DFT results

RaPb2Cl6 in Immm by r2SCAN meta-GGA -> high-frequency dielectric constant ε∞ (r2SCAN) 3.73
Ca2TiSnO6 in R3, rhombohedral by r2SCAN meta-GGA -> high-frequency dielectric constant ε∞ (r2SCAN) 4.50
half-Heusler HfNiSn in F-43m, cubic by r2SCAN meta-GGA -> high-frequency dielectric constant ε∞ (r2SCAN) 18.32
KGeBr3 in R3c, rhombohedral by r2SCAN meta-GGA -> high-frequency dielectric constant ε∞ (r2SCAN) 4.21